DFT results

the study of a defect (r2SCAN, against HSE06's band edges) predicts that H at an interstitial site in orthorhombic silver tantalum sulfide (AgTaS3) [Pnma] has a defect formation energy at mid-gap under the most favorable growth conditions of 0.70 eV. PBEsol predicts that rhombohedral yttrium palladium boride (Y2Pd6B) [R-3m] has a shear modulus G of 33 GPa and a Young's modulus of 92 GPa. r2SCAN gives the (001) surface of monoclinic Cs1 Ge2 Na1 O5 [P2_1/c] (same facet, different termination) a surface energy per unit area of 0.37 J/m². r2SCAN+U+rVV10 predicts that orthorhombic copper technetium oxide (CuTcO4) [Pbcn] has a bulk modulus K of 68 GPa.